## intermetallic LiAg3 (P6_3/mmc), (0001)-plane biaxial strain: +3%
LDA (VWN) results
D(EF): 0.303 states/eV per atom

## ordered In0.125Ga0.75Al0.125N (Pm), (010)-plane biaxial strain: +1%, cell clamped out of plane
GFN1-xTB (tight binding) results
energy relative to the unstrained structure: 1.859 meV atom⁻¹
average of the two in-plane principal stresses (tension taken as positive): 2.188 GPa